Simulation summary

crystal, symmetry, system, method, remark, result
N₄TeZn₃, I4̄2m, -, PBEsol, -, Debye temperature from elastic wave velocities 469.8 K
ScRu2GeP, I4mm, -, PBEsol, -, E_f -0.82 eV/atom
GaInTe, P3m1, -1% uniaxial strain along [0001], HSE06, -, density of states within about 0.2 eV of the Fermi energy 0.215 states/eV per atom; mean magnitude of the group velocity on the Fermi surface 6.992 10⁵ m/s; strain energy -0.099 meV/atom; axial stress under uniaxial loading (tensile positive) 0.042 GPa
Sn4TiS4Se6, P3m1, -, optB88-vdW, -, average volume per atom 25.1 A^3/atom
Mo₂PdSi₃, Amm2, -, SevenNet-l3i5 (machine-learned potential), without LO-TO splitting, highest-frequency Γ mode without LO–TO splitting 364 1/cm
NbP, I4₁md, -, PBEsol+DMFT, -, largest long-lived d-shell local moment in the paramagnetic state 0.000 μB; largest instantaneous d-shell magnetic moment 1.716 μB; effective mass enhancement 1.078
K₂Li₂P₂Sr, R3̄m, -, PBEsol, -, modulus of rigidity (Hill average) 6.82 GPa; polycrystalline Young's modulus (Hill) 16.18 GPa; stiffness matrix element C11 49.80 GPa; stiffness matrix element C12 4.30 GPa; stiffness matrix element C13 3.64 GPa; stiffness matrix element C33 3.19 GPa
BaMg2O3, Immm, at 4 GPa, r2SCAN, -, distance from Mg to its farthest first-shell neighbor 2.080 angstrom; ΔV/V0 -3.105 %
K₂S₂Te, Cmc2₁, -, PBEsol, -, electron band mass 0.46 m_0
Ag₃Al₂Au₃GaY₃, Imm2, +3.6% uniaxial strain along [001], HSE03, -, calculated bandgap energy 0.00 eV
Hf2CrMn3, R-3m, +0.75% uniaxial strain along [1-100], r2SCAN, doubtful, density of states within about 0.2 eV of the Fermi energy 0.627 states/eV per atom; near-EF spin polarization 1.47 %; highest spin magnetic moment among all atomic sites 2.780 μB; strain energy 0.637 meV/atom; axial stress under uniaxial loading (tensile positive) 1.621 GPa
MgPb4S4Se, C2/m, -, HSE06, -, average volume per atom 25.6 A^3/atom